{"formula": "pristine W(100)", "case": "one impact of a neutral 25 eV He atom, normal incidence, impact parameters 1.16 and 1.63 Å to two top-layer W atoms, slab at 0 K, depth measured from the topmost host atom, positive inward", "xc": "r2SCAN molecular dynamics", "remark": "one trajectory, not a mean", "kinetic energy of the projectile (at 0.4 fs) [eV]": 24.93, "kinetic energy of the projectile (at 2.3 fs) [eV]": 24.80, "kinetic energy of the projectile (at 4.1 fs) [eV]": 24.47, "kinetic energy of the projectile (at 6 fs) [eV]": 23.47, "kinetic energy of the projectile (at 8 fs) [eV]": 19.08, "kinetic energy of the projectile (at 10.3 fs) [eV]": 15.09}
{"formula": "a Si vacancy near the interface of Al2O3 on 4H-SiC(0001)", "case": "4.0 Å into the 4H-SiC from interface 2, the C face, (000-1), of 4H-SiC against Al2O3, at a site bonded to 4 C", "xc": "TASK", "remark": "one site in one model; a metastable level in HSE06; the defect moves or rebonds away from this site; includes a wider rearrangement of the stack; involves a charge that breaks a bond of the interface's own; not converged with the cell's size; the same calculation in HSE06 missed its lab check", "transition level above valence band of 4H-SiC (+1/-3) [eV]": 0.98}